Simulation summary

Ba4SrCaO6 [C2/m] by DFT (r2SCAN) (remark: doubtful: the cell and its end members may not have kept one structure) => ΔH_mix relative to Ba₂SrO₃ (Immm) and Ba₂CaO₃ (Immm) 2.572 meV per atom